First-principles data

r2SCAN predicts that an O dangling bond (backed by one Si) near the interface of SiO2 on Si(111) (4.2 Å into the amorphous SiO2 from interface 1) (remark: one site in one model; one charge is only metastable; the defect moves or rebonds away from this site; a nearby site is lower; a lower state of another sort isn't counted; its rebonding leaves an atom further out short of a bond; the same calculation in HSE06 missed its lab check) has a thermodynamic transition level ε(0/-1) relative to the Si valence band maximum of 2.08 eV.